Calculated properties

With GGA-PBEsol, we obtain for Nb3W2 (No. 12) an atomic volume of 16.6 Å³/atom.
Calculations on Cs5KP2 (No. 187) with SevenNet-0 (machine-learned potential) yield an atomic volume of 45.0 Å³/atom.
Calculations on Na2VS2F (No. 12) (pressurized to 16 GPa) with HSE06 (remark: doubtful: it relaxed to a cell whose proportions differ from the given one's by over 8%) yield an atomic volume of 13.5 Å³/atom.
Calculations on Sc3Hf2TaCo6 (Cmmm) with GGA-PBEsol yield an atomic volume of 14.8 Å³/atom.
Calculations on SnSi3O8 (No. 71) (ε_[100] = -2.25%, uniaxial) with LAK yield an atomic volume of 8.9 Å³/atom.
Calculations on NaF5 (I41/amd) (at 20 GPa) with r²SCAN yield an atomic volume of 9.8 Å³/atom.
Calculations on ZrAuAl (No. 62) with GGA-PBEsol yield an atomic volume of 18.1 Å³/atom.
Calculations on W3MoSe8 (No. 187) with GFN1-xTB (tight binding) yield an atomic volume of 19.0 Å³/atom.
With r²SCAN, we obtain for Ga3Al2P2Sb3 (No. 119) an atomic volume of 25.3 Å³/atom.
Calculations on GeBi6Te10 (No. 166) (biaxially strained by -3.6% in the (0001) plane) with rev-vdW-DF2 yield an atomic volume of 32.7 Å³/atom.
Calculations on PbCdSn2S4 (No. 139) with SevenNet-0 (machine-learned potential) yield an atomic volume of 24.4 Å³/atom.
With MACE-MPA-0 (machine-learned potential), we obtain for LaNiSn (No. 189) an atomic volume of 22.2 Å³/atom.
With GFN1-xTB (tight binding), we obtain for Cu6Sn (R-3m) (+2.25% biaxial strain in the (10-10) plane) an atomic volume of 14.3 Å³/atom.
Calculations on Ti2O (P42/mnm) with rMS-RPBEl yield an atomic volume of 12.5 Å³/atom.
With r²SCAN, we obtain for Sc2GeN (No. 194) an atomic volume of 15.4 Å³/atom.
Calculations on La2Ni3ZnSb4 (No. 115) with GGA-PBEsol yield an atomic volume of 20.4 Å³/atom.
Calculations on GdCoPb5 (P4/mmm) (+2% biaxial strain in the (001) plane) with HSE06 yield an atomic volume of 27.8 Å³/atom.
With HSE06, we obtain for NaTaF6 (No. 225) (biaxially strained by +2% in the (111) plane) an atomic volume of 18.8 Å³/atom.
With optB86b-vdW, we obtain for Ca2MgGeN (No. 123) an atomic volume of 19.6 Å³/atom.
Calculations on GaAlPAs (No. 25) with GGA-PBEsol yield an atomic volume of 21.5 Å³/atom.
Calculations on NbGeC2 (P3m1) (+1% biaxial strain in the (0001) plane) with GGA-PBEsol yield an atomic volume of 13.1 Å³/atom.
With GFN1-xTB (tight binding), we obtain for SiGe4 (No. 166) (pressurized to 4.5 GPa) an atomic volume of 22.6 Å³/atom.
Calculations on TaW2Mo5 (No. 139) with PET-OMat-S (machine-learned potential) yield an atomic volume of 16.1 Å³/atom.
Calculations on Sn2GeCdSe4 (No. 6) with rVV10 yield an atomic volume of 27.1 Å³/atom.